Calculated properties

LAK on r2SCAN geometries predicts that a Zn atom (bonded to 4 O and 1 H; to 4 O without the defect; 1.77 Å from the defect) at an O vacancy holding two H (charge 0; as two H on metals; the missing O was bonded to 3 Ga; nearest metals Ga at 1.8 Å, Ga at 2.0 Å, Ga at 2.4 Å, Ga at 2.8 Å and Zn at 3.2 Å) in amorphous In-Ga-Zn-O (In:Ga:Zn = 1:4:1) (remark: such values missed their lab check; a learned potential made the glass) has a quadrupole coupling C_Q of ⁶⁷Zn of 15.3 MHz. r2SCAN molecular dynamics predicts that the recoil ejection of F from the surface of α-quartz SiO2(0001) with 9.7 geminal silanols per nm², then modified (added HF: 0.7 per nm²) (kick along the outward normal to the F atom, which has 1 F-Si bond to the surface and lies 2.44 Å below the highest atom, 1.44 nm² cell at 0 K, one trajectory after a recoil of 10.22 eV) has a kinetic energy of the F along the normal (at 5.39 fs) of 9.00 eV, a kinetic energy of the F along the normal (at 11.33 fs) of 6.73 eV, a kinetic energy of the F along the normal (at 16.97 fs) of 5.00 eV, a kinetic energy of the F along the normal (at 25.81 fs) of 3.27 eV, a kinetic energy of the F along the normal (at 34.54 fs) of 2.38 eV and a kinetic energy of the F along the normal (at 45.2 fs) of 1.88 eV. PBEsol ΔSCF on r2SCAN+rVV10 geometries predicts that a surface O atom (bonded to 4 Zn; 1.7 Å below the surface's top heavy atom; one of 6 alike) of fluorinated wurtzite ZnO(0001), with 5.6 bridging F per nm² (remark: its lab check passed, but had no case like this; the slab has an unscreened polarization field) has a core-level O 1s binding energy (from the vacuum level, calibrated to one measured line) of 536.16 eV. BEEF-vdW on rescaled rev-vdW-DF2 geometries predicts that the Ag_Ni substitutional defect in the first atomic layer of the Ni-terminated δ-Ni2Si(100) surface (axes b < a < c) (remark: the same calculation in rev-vdW-DF2 missed its lab check on pure metals) has a segregation energy (from the like site 4.4 Å deep, negative if this site is favored) of -1.45 eV. rev-vdW-DF2 predicts that the reaction cyclo[CCHCHCHCH]* → CHCHCHCHC* on Si-terminated C54-TiSi2(111) (remark: not checked against measurements; the surface itself rearranges) has a reaction energy (each species adsorbed separately) of 0.01 eV. RPBE on rescaled PBEsol geometries gives brittle cleavage along a (0001) sheet of Zn solutes occupying Co lattice sites in cobalt (No. 194) (4.78 Zn per nm² or 1 per 4 primitive cells of the plane, neutral cell, cut between atomic planes 1.98 Å apart) (remark: not checked against measurements) a relaxed work of separation (both faces together) of 3.23 J/m². PBE0-D3(BJ)/SMD//B3LYP-D4 predicts that the reaction HF + GaCl2(SbH2)(H2O) → GaFCl2(H2O) + SbH3 in aqueous solution (undissociated molecules at 1 mol/L in pure water, no explicit solvent) (remark: checked against only a few measurements; the continuum hydrates HF too weakly) has a Gibbs energy of reaction at 25 °C of -12.3 kJ/mol. HSE06 on r2SCAN geometries predicts that an O atom (neighbours Ga at 1.80 Å (which has 4 O), Ga at 2.06 Å (6 O), In at 2.11 Å (5 O); 3.51 Å from the defect) at an O vacancy (charge 0; the missing O was bonded to 1 In, 1 Ga and 2 Zn; nearest metals Zn at 1.6 Å, Zn at 1.7 Å, In at 2.1 Å, Ga at 2.9 Å and Ga at 3.7 Å) in amorphous In-Ga-Zn-O (In:Ga:Zn = 1:1:2) (remark: such values missed their lab check; a learned potential made the glass; includes a lasting rearrangement of the glass) has a quadrupole coupling C_Q of ¹⁷O of 4.42 MHz and a field-gradient asymmetry η of 0.73.